Within DFT-r2SCAN, Gd2Pd6Si (gadolinium palladium silicide) in R-3m, No. 166 is found to have a N(E_F) of 0.32 per eV per atom.

AcMg2In2 intermetallic in I4/mmm, No. 139 was studied in DFT-r2SCAN, where its ρλ product along the least favorable axis equals 32.6 ×10⁻¹⁶ Ω m².

Sc2Zn in Pnma was studied in DFT-r2SCAN, where its mean atomic volume equals 20.4 Å3/atom.

Within r2SCAN+rVV10 shifted to the HSE06 gap, CsYZnCl6 (cesium yttrium zinc chloride) in P312, No. 149 is found to have a photon energy at which the direct absorption coefficient reaches 1 μm⁻¹ of 5.99 eV, a calculated absorption edge offset above E_g of 0.13 eV, a photon energy at which the direct absorption coefficient reaches 10 μm⁻¹ of 6.31 eV, an α_dir(589 nm) of 0.00 per μm and a η_max of an ideal 0.5 μm thick solar cell (direct transitions only) of 0.0 %.

Ni15Zn4Ge (nickel zinc germanide) in P4/mmm, No. 123 was studied in DFT-r2SCAN, where its Ge 4p orbital occupancy per atom equals 3.1 and its occupied Ge 4p band centre relative to E_F equals -4.97 eV.

Within DFT-r2SCAN, Fe2Ni5Al intermetallic in I4/mmm, No. 139 is found to have a Fe 3d orbital occupancy per atom of 6.7, an occupied Fe 3d band centre relative to E_F of -3.09 eV, a Ni 3d orbital occupancy per atom of 8.9, an occupied Ni 3d band centre relative to E_F of -2.19 eV, an Al 3p orbital occupancy per atom of 2.6 and an occupied Al 3p band centre relative to E_F of -4.31 eV.

Within DFT-r2SCAN, K2NaSbF6 in P21/c is found to have a calculated smallest same-k valence-to-conduction gap with SOC of 4.51 eV.

ordered Na0.5Li0.5YF4 in Cmcm, No. 63 was studied in DFT-r2SCAN, where its Li quadrupolar coupling constant C_Q (absolute value) equals 0.190 MHz, its max. NQR freq. (Li) equals 0.096 MHz, its electric field gradient V_zz at Y equals -4.28 ×10²¹ V/m² and its asymmetry parameter η of the Y EFG tensor equals 0.07.